When CuScBiCrO6 (Cm) is calculated with PET-OMat-S (machine-learned potential), the volume is 11.9 Å³/atom. We ran r²SCAN+SOC on Na4Ba3SrAs4 (P-43m) and found that its volume is 34.0 Å³/atom. We ran HSE06 on V2Fe (P-3m1) and found that its volume is 11.8 Å³/atom. When the silver zinc iodide Ag2ZnI4 (I-4, #82) is calculated with SevenNet-0 (machine-learned potential), the volume is 37.5 Å³/atom. When the Sr-Y-Pt-Ga compound SrYPt2Ga2 (P-3m1, #164) is calculated with PBEsol, the volume is 21.4 Å³/atom. When KLaIn2I6 (R3) is calculated with PBEsol, the volume is 46.0 Å³/atom. When the gold nickel sulfide AuNiS2 (R-3m, #166) is calculated with LDA, the volume is 16.3 Å³/atom. We ran PBEsol on the niobium tungsten vanadium silicide NbWV2Si4 (Pmm2, #25) and found that its volume is 14.0 Å³/atom. When the Ru-Co-Al compound RuCo3Al4 (P4/mmm, #123) is calculated with HISS, the volume is 11.5 Å³/atom. We ran PET-OMat-S (machine-learned potential) on Sn4AsSbBr2 (P2/m, #10) and found that its volume is 30.9 Å³/atom. When ZrAuCl6 (P-1) (-1% biaxial strain in the (010) plane) is calculated with HSE06+D3(BJ), the volume is 24.3 Å³/atom. We ran HSE06 on WTi2SiC4 (P3m1) and found that its volume is 12.2 Å³/atom.